interstitial F at the 52.2° Σ75 asymmetric GB in bcc Mo with (3 -4 0)/(2 -11 10) planes, 129 sites prescreened with a machine-learned potential, this one at rank 92 from the most stable, 0.67 solute atoms per square nanometre
functional: PBEsol + Landauer transport
remark: the same calculation in r2SCAN missed its lab check on pure metals' clean boundaries
solute-induced increase in specific grain boundary resistance: 0.067 fΩ m²
area-specific resistance: 0.973 fΩ m²
mean electron reflectivity seen from the (3 -4 0) grain: 54.5 %
mean electron reflectivity seen from the (2 -11 10) grain: 53.8 %
area-normalised Landauer conductance, G/A: 0.5570 ×10¹⁵ S/m²

Σ7 (321) symmetric tilt boundary about [-111] in CsCl-type NiAl with cobalt in place of aluminum, GB solute coverage = 3.26 atoms nm⁻²
functional: LDA + Landauer transport
remark: the same calculation in r2SCAN missed its lab check on pure metals' clean boundaries; the functionals differ widely on the added resistance; what a magnetic solute adds depends strongly on the functional; may not be converged
solute-induced increase in specific grain boundary resistance: 0.106 fΩ m²
area-specific resistance: 0.800 fΩ m²
mean probability of electron backscattering at the interface: 45.7 %
area-normalised Landauer conductance, G/A: 0.5709 ×10¹⁵ S/m²

Ni-decorated Σ7(321)/[-111] STGB in fcc-Rh, substitutional at Rh site, 3.7 solute atoms/nm²
functional: LDA + Landauer transport
remark: the same calculation in r2SCAN missed its lab check on pure metals' clean boundaries; what a magnetic solute adds depends strongly on the functional; the functionals differ on the solute's moment; may not be converged; its magnetic state is unsure
solute-induced increase in specific grain boundary resistance: -0.049 fΩ m²
area-specific resistance: 0.457 fΩ m²
mean probability of electron backscattering at the interface: 51.2 %
area-normalised Landauer conductance, G/A: 1.122 ×10¹⁵ S/m²

N at the Σ11 (332) symmetric tilt boundary about [1-10] in fcc Cu, interstitial, 3.34 solute atoms/nm²
functional: PBEsol + Landauer transport
remark: the same calculation in r2SCAN missed its lab check on pure metals' clean boundaries; may not be converged
solute-induced increase in specific grain boundary resistance: 0.288 fΩ m²
area-specific resistance: 0.469 fΩ m²
mean probability of electron backscattering at the interface: 34.5 %
area-normalised Landauer conductance, G/A: 0.7353 ×10¹⁵ S/m²

Zn at the Σ3 (112)[1-10] twin (coherent, symmetric tilt) in bcc W, substitutional at W site, 1.36 solute atoms/nm²
functional: PBEsol + Landauer transport
remark: the same calculation in r2SCAN missed its lab check on pure metals' clean boundaries; the functionals differ widely on the added resistance; may not be converged
solute-induced increase in specific grain boundary resistance: 0.128 fΩ m²
area-specific resistance: 1.09 fΩ m²
mean probability of electron backscattering at the interface: 50.2 %
area-normalised Landauer conductance, G/A: 0.4593 ×10¹⁵ S/m²

Cl segregated to the (21-31) twin boundary in hexagonal close-packed Ru, substitutional at Ru site, 3.21 solute atoms/nm²
functional: r2SCAN + Landauer transport
remark: this method missed its lab check on pure metals' clean boundaries; may not be converged
solute-induced increase in specific grain boundary resistance: 0.187 fΩ m²
area-specific resistance: 0.954 fΩ m²
mean probability of electron backscattering at the interface: 59.1 %
area-normalised Landauer conductance, G/A: 0.6192 ×10¹⁵ S/m²

O at the Σ5(001) twist GB in fcc Ir, substitutional at Ir site, 1.35 solute atoms/nm²
functional: PBEsol + Landauer transport
remark: the same calculation in r2SCAN missed its lab check on pure metals' clean boundaries; may not be converged
solute-induced increase in specific grain boundary resistance: 0.067 fΩ m²
area-specific resistance: 0.667 fΩ m²
mean probability of electron backscattering at the interface: 57.7 %
area-normalised Landauer conductance, G/A: 0.8640 ×10¹⁵ S/m²

Ni on Ti sites of the (131) twin boundary in the C54 polymorph of TiSi2, solute loading 2.74 atoms nm⁻², a the shortest axis, c the longest
functional: r2SCAN + Landauer transport
remark: this method missed its lab check on pure metals' clean boundaries; may not be converged
solute-induced increase in specific grain boundary resistance: 0.34 fΩ m²
area-specific resistance: 2.28 fΩ m²
mean probability of electron backscattering at the interface: 58.7 %
area-normalised Landauer conductance, G/A: 0.2575 ×10¹⁵ S/m²

Mg on the Ru site at the Σ3 (111)[1-10] symmetric tilt grain boundary of CsCl-type RuAl, GB solute coverage = 3.24 atoms nm⁻²
functional: r2SCAN + Landauer transport
remark: this method missed its lab check on pure metals' clean boundaries; may not be converged
solute-induced increase in specific grain boundary resistance: 0.59 fΩ m²
area-specific resistance: 2.10 fΩ m²
mean probability of electron backscattering at the interface: 74.4 %
area-normalised Landauer conductance, G/A: 0.3550 ×10¹⁵ S/m²

Co substituting for Sc at the Σ5 (310)[001] symmetric tilt grain boundary in L12 Al3Sc, 1.89 solute atoms per nm²
functional: PBEsol + Landauer transport
remark: the same calculation in r2SCAN missed its lab check on pure metals' clean boundaries; may not be converged
solute-induced increase in specific grain boundary resistance: 0.32 fΩ m²
area-specific resistance: 2.08 fΩ m²
mean probability of electron backscattering at the interface: 54.7 %
area-normalised Landauer conductance, G/A: 0.2633 ×10¹⁵ S/m²

Cu replacing Si at the Σ = 3 (112)[1-10] symmetrical tilt grain boundary in C1 (fluorite) CoSi2, GB solute coverage = 2.89 atoms nm⁻²
functional: PBEsol + Landauer transport
remark: the same calculation in r2SCAN missed its lab check on pure metals' clean boundaries; may not be converged
solute-induced increase in specific grain boundary resistance: 0.020 fΩ m²
area-specific resistance: 1.62 fΩ m²
mean probability of electron backscattering at the interface: 57.0 %
area-normalised Landauer conductance, G/A: 0.3517 ×10¹⁵ S/m²